DFT results

compound, symmetry, case, theory, remark, energy of formation [eV]
Na6S2O8FCl, Fm-3m, "neutral Cl-on-S antisite, 36-atom cell, from the pure elements", PBE+D3, doubtful: it includes the strain energy of another functional's geometry, 9.3